According to r2SCAN-D4//PBE0-D3(BJ), the gas-phase reaction BiH2(OSiMe3) → BiH2 + OSiMe3 (remark: not checked against measurements) has a bond dissociation enthalpy at 298 K of 278.2 kJ mol⁻¹.
At the r2SCAN+rVV10 level, polar orthorhombic (Pca21) Hf0.5Zr0.5O2 with Al on 12.5% of the cation sites and Nb on 12.5% of the cation sites (fully relaxed, one Hf12Zr12Al4Nb4O64 special quasirandom structure (SQS), single-domain, x_1 along the long axis and x_3 along P, with P referenced to fluorite) (remark: not checked against measurements; uncertain, as one strain is very soft) shows a piezoelectric coefficient d31 of -14.8 pm/V, a piezoelectric coefficient d32 of -1.3 pm/V, a piezoelectric coefficient d15 of -12.4 pm/V and a piezoelectric coefficient d24 of 5.5 pm/V.
At the PBEsol on r2SCAN geometries level, a single interstitial Li atom in a-InGaZnO4 (EF at midgap) (remark: not checked against measurements; a learned potential made the glass) shows an energetically favored charge state of 1 e.
According to HSE06 on r2SCAN geometries, an O atom (bonded to 2 In and 1 Zn; to 3 In and 1 Zn without the defect; 3.46 Å from the defect) at an O vacancy (charge +2; the missing O was bonded to 1 In and 3 Zn; nearest metals Zn at 2.0 Å, In at 2.2 Å, Zn at 2.4 Å, Zn at 2.7 Å and Zn at 3.3 Å) in InGaZnO4 in the amorphous phase (remark: such values missed their lab check; a learned potential made the glass; includes a lasting rearrangement of the glass) has a C_Q (e²qQ/h) of ¹⁷O of 4.33 MHz.
According to LAK on r2SCAN geometries, an O atom (neighbours In at 2.01 Å (which has 5 O), In at 2.04 Å (3 O), In at 2.11 Å (6 O); 2.74 Å from the defect) at an O vacancy holding one H (charge 0; as H on metal; the missing O was bonded to 4 In; nearest metals In at 2.1 Å, In at 2.1 Å, In at 2.6 Å, In at 2.6 Å and In at 2.9 Å) in amorphous In-Ga-Zn oxide (In:Ga:Zn = 3:1:1) (remark: a learned potential made the glass; it may ionize in a larger cell; this form is never the stable one in HSE06) has a site-projected s spin magnetisation (PAW sphere) of 0.003 electrons and a p component of the local spin magnetization in the PAW sphere of 0.067 electrons.
According to LAK on r2SCAN geometries, a Ga atom (bonded to 4 O; 2.19 Å from the defect) at an O vacancy (charge +2; the missing O was bonded to 1 In and 2 Ga; nearest metals Ga at 1.8 Å, Ga at 2.2 Å, In at 2.7 Å, Ga at 3.5 Å and Ga at 3.5 Å) in amorphous In-Ga-O with In:Ga = 1:2 (remark: such values missed their lab check; a learned potential made the glass; includes a lasting rearrangement of the glass) has a ⁷¹Ga quadrupole coupling constant (C_Q) of 22.1 MHz.
According to r2SCAN+rVV10 on r2SCAN geometries, a single interstitial Ru atom in a-LaAlO3 (charge state +1, EF at midgap, averaged over the lowest-energy site of each cell) (remark: not checked against measurements; a learned potential made the glass) has an incorporation energy with respect to bulk Ru of 2.68 eV and a solution energy (atomic Ru reference) of -3.99 eV.
According to optB88-vdW on rev-vdW-DF2 geometries, an ordered monolayer of the amine C8H19N (R-NH2 → RNH2*, R = octyl) on bare TiN(100) (4.48 molecules per nm², 2 per cell) (remark: not checked against measurements) has an energy of reaction per attached molecule starting from the unfunctionalised substrate and the gas (negative if downhill) of -1.71 eV.
According to PBE0-D3(BJ)//ωB97X-D3(BJ) (ωB97X-V for some structures), the vapor-phase conversion of NiCl2 into NiH(NH2)Cl2 via NH3 oxidative addition (remark: the same calculation in ωB97M-V missed its lab check on activation energies) has an enthalpy barrier at 298 K with respect to the free reactants on the singlet potential energy surface of 204.4 kJ mol⁻¹.
According to CCSD(T)//ωB97X-D3(BJ), the gas-phase ion-pair dissociation e⁻ + BClBr2 → BClBr⁺ + Br⁻ + e⁻ (remark: not checked against measurements) has an Eth (thermochemical, 0 K) of 8.17 eV.
At the r²SCAN level, the Ta-terminated rock-salt TaN(111) / CsCl-type RuAl(110) junction (listed bottom to top, common cell with 12:8 surface unit cells, peak strain 2.2%, successive crystals' close-packed directions rotated 8°) (remark: an idealized interface) shows a net QTAIM charge per unit area of the lower TaN of 4.2 e/nm² and a net Bader charge per area of the upper RuAl of -4.2 e/nm².
According to r2SCAN+rVV10, an inhibitor layer of diethyl sulfide (bound by Et2S → C2H5S* + C2H5*) on clean (110) surface of molybdenum (0.7 molecules per nm² in a 1.54 nm² surface cell) has a ⟨d(S–Mo)⟩ for bonds to the surface of 2.42 Å, a mean fragment charge (Bader) for the largest adsorbed piece of a molecule of -0.60 e and a change in the surface-normal dipole moment per cell compared with the uninhibited surface, positive if its positive end is on the vacuum side of 0.78 e Å.
According to r2SCAN+rVV10//rev-vdW-DF2, the reaction Ru(Me-amd)2(CO)2(g) + 4 NH3(g) → Ru(s) + 8 HCN(g) + 2 CO(g) + 11 H2(g) (Me-amd: N,N'-dimethylacetamidinate) (remark: this method missed its lab check, putting depositions too far uphill) has an electronic reaction energy ΔEr of 19.90 eV, a reaction Gibbs energy at 200 °C with all gaseous species at partial pressures of 1 bar of 6.60 eV, a reaction Gibbs energy at 300 °C with all gaseous species at partial pressures of 1 bar of 4.43 eV and a reaction Gibbs energy at 400 °C with all gaseous species at partial pressures of 1 bar of 2.25 eV.
At the LAK on r2SCAN geometries level, an O atom (bonded to 1 In and 3 Zn; 3.44 Å from the defect) at an O vacancy holding one H (charge -1; as H on metal; the missing O was bonded to 4 Zn; nearest metals Zn at 1.1 Å, Zn at 1.6 Å, Zn at 2.2 Å, Zn at 3.2 Å and Zn at 3.3 Å) in amorphous In-Ga-Zn oxide (In:Ga:Zn = 1:1:4) (remark: such values missed their lab check; a learned potential made the glass; metals trap two of the electrons, and in HSE06 such forms are almost never as stable as charge +1; includes a lasting rearrangement of the glass) shows a C_Q (e²qQ/h) of ¹⁷O of 2.54 MHz.
At the r2SCAN ΔSCF level, an O atom (neighbours Ga at 1.86 Å (which has 4 O), Zn at 1.99 Å (4 O), In at 2.17 Å (4 O), Zn at 2.21 Å (5 O); 3.74 Å from the defect) at an O vacancy (charge 0; the missing O was bonded to 2 In and 2 Zn; nearest metals Zn at 1.7 Å, In at 1.8 Å, In at 2.5 Å, Zn at 2.6 Å and Zn at 3.5 Å) in amorphous In-Ga-Zn oxide (In:Ga:Zn = 1:1:2) (remark: not checked against measurements; a learned potential made the glass) shows a core-electron binding energy shift ΔCEBE of O 1s from the O mean in the defect-free film of -0.32 eV.
At the LC-ωPBE-D3(BJ)/SMD//B3LYP-D4 level, Ge-O bond cleavage in GeH3-OH by HF in aqueous solution (1 M etchant, 3 more waters treated explicitly, associative channel) (remark: this method missed its lab check; no saddle was found, so a constrained structure stands in for it) shows a Gibbs energy ΔG of the Ge–O bond-breaking transition state TS3 at 25 °C referenced to infinitely separated reactants of 14.9 kJ mol⁻¹.
At the ωB97M-V//ωB97X-D3(BJ) level, gaseous Rh(HCOO)Cl2 shows a multiplicity of the electronic ground state of 3.
At the PBEsol + dilute-defect thermodynamics level, palladium silicide (P-62m, #189) (Pd-rich by 0.2 at.%) (remark: the same calculation in r2SCAN missed its lab check on diffusion in compounds; the crystal distorts easily, so it may depend on the cell) shows a total effective activation energy (vacancy formation plus migration) for diffusion perpendicular to the c axis by Pd vacancies at 300 °C of 2.83 eV and an Ea,eff(Pd_i, basal, 300 °C), formation + migration of 0.50 eV.
At the ωB97M-V//r2SCAN+rVV10 level, adsorbed IF5 on hydroxylated alpha-Al2O3(0001), 15.3 bridging OH/nm² (0.73 intact molecules per nm²) (remark: not checked against measurements) shows an adsorption energy (negative if bound) of -1.21 eV.
According to PBE0-D3(BJ)//ωB97X-D3(BJ), bond scission in a free Co(CO)2(NO)(N2) molecule to form Co(CO)2(NO) and N2 (remark: not checked against measurements) has a ΔE_diss(0 K) of 0.57 eV.
According to r²SCAN, a Rh-on-Si substitution in 4H-silicon carbide (4H polytype, +1 charge state at the silicon h site) has a minimum principal value of the onsite force-constant tensor Φii of the rhodium atom of 20.0 eV/Å², an intermediate principal on-site spring constant k_mid of rhodium of 20.0 eV/Å² and a Rh self-force constant along the stiffest principal axis of 20.1 eV/Å².
According to HSE06 on r2SCAN+rVV10 geometries, B3-type AlN with cation-site occupancies of 16.7% Zn and 16.7% Hf (no applied stress, one SQS realization with cell contents Al32Zn8Hf8N48) (remark: this method missed its lab check) has a calculated band gap (counting any defect levels) of 3.07 eV.
At the rev-vdW-DF2 level, the band of the Hf-Cl stretch of Cl bonded to Hf (2 modes per cell) at the reacting site after the step O-HfCl3* + H2S → O-HfCl2(SH)* + HCl (earlier: HfCl4 binds at O-H and loses Cl as HCl) on hydroxylated α-cristobalite SiO2(101) (single silanols, 4.9 OH/nm²) (cell area 1.6 nm²) (remark: not checked against measurements; the product may have lower forms; less sure, as it couples to atoms that were held) shows an out-of-plane IR intensity per cell of 25 km/mol.
At the scalar-relativistic r2SCAN level, an isolated pair of neutral Ge and Tc atoms (lowest electronic state found, spin-unrestricted) (remark: spin-contaminated, so the true ground state's may differ) shows a twice the total spin projection (2S_z) at 1.3 Å of 1, a twice the total spin projection (2S_z) at 1.4 Å of 1, a twice the total spin projection (2S_z) at 1.5 Å of 1 and a twice the total spin projection (2S_z) at 2 Å of 3.